compound, space group, case, theory, remark, result
tetragonal TaP, No. 109, "substrate-free layer, 3.04 nm thick, parallel to the (112) plane, 28 atomic layers, unlike faces with the top one Ta-terminated, 300 K, current along [1-10], by projection on atomic spheres", r2SCAN, "magnetic here, unlike the bulk, perhaps spuriously; functionals differ widely on its moments", relative contribution of atomic layer 13 from the top (tantalum) to the ballistic conductance 2.5 %; relative contribution of atomic layer 14 from the top (phosphorus) to the ballistic conductance 0.1 %; relative contribution of atomic layer 15 from the top (tantalum) to the ballistic conductance 2.4 %; relative contribution of atomic layer 16 from the top (phosphorus) to the ballistic conductance 0.1 %; relative contribution of atomic layer 17 from the top (tantalum) to the ballistic conductance 2.7 %; relative contribution of atomic layer 18 from the top (phosphorus) to the ballistic conductance 0.2 %
cubic Y2O3, No. 206, "Fe-on-Y substitution, on the Y site with 6 O neighbours at a mean 2.28 Å, net spin 5 μB at charge 0 and 4 μB at charge -1", HISS, such values missed their lab check, "vertical PL energy, conduction band electron captured by the defect at q = 0 1.50 eV; Franck-Condon photoionization energy for electron release from charge -1 4.20 eV"
reaction Ni(CH2CHCH2)2(g) → Ni(s) + 2 C2H2(g) + 2 CH3(g), -, -, optB88-vdW//rev-vdW-DF2, "this method missed its lab check, putting depositions too far uphill", E_elec(products) − E_elec(reactants) 6.42 eV; Gibbs free energy change at 200 °C for gaseous reactants and products each at 1 bar 3.71 eV; Gibbs free energy change at 300 °C for gaseous reactants and products each at 1 bar 3.22 eV; Gibbs free energy change at 400 °C for gaseous reactants and products each at 1 bar 2.73 eV
ZrB2, P6/mmm, interstitial Au, RPBE on r2SCAN geometries, not checked against measurements; may not be converged with the cell's size; it pushes an atom of B off its site, solution energy of Au relative to bulk Au 8.72 eV
B atom occupying an Ru site in amorphous Ru80P20, -, mean over sites, r2SCAN, not checked against measurements; a learned potential made the glass, energy of substitution with B and Ru chemical potentials taken from the bulk elements 0.18 eV
H:3C-SiC(001) (2×1 reconstruction), -, "reaction SiHCl(g) + H* → SiH2Cl* (insertion in a surface bond) at a surface Si atom, 1.52 nm² cell", rev-vdW-DF2//r2SCAN+rVV10, not checked against measurements, ΔE‡ (from the adsorbed state) 0.17 eV; transition-state energy relative to the separated reactants -0.48 eV; reverse barrier 1.48 eV
amorphous SiO2 with 4.1 OH per nm², -, "etch step (*O)SiF3 + HCl(g) + NH3(g) → *OH + NH3(g) + SiClF3(g) (HCl breaking the last Si-O back bond, with NH3 as the proton's relay; once the site has reacted with 2 HF), at the Si that starts bonded to F at 1.56, F at 1.57, F at 1.57 and O at 1.60 Å, whose 1.60 Å bond breaks, 1.45 nm² cell", r2SCAN+rVV10, "not checked against measurements; a proton is already shared or passed in the adsorbed state; one patch of a glass that a learned potential made; one site of one small amorphous model; the surface is metastable, as it has a lower form", total adsorption energy of the two co-adsorbed reactants (negative for exothermic adsorption) -1.84 eV
the fifth transition state in the aqueous cleavage of the Si-N bond of Si(NH2)3-NH2 (a cluster model of silicon nitride) by H3PO4 with H3O⁺, -, "3 further explicit waters, etchant at 1 mol/L, its parts already together, associative path; at this point: Si-N breaks", ωB97M-V/SMD//B3LYP-D4, -, Wiberg index of the scissile Si–N bond to the leaving group 0.05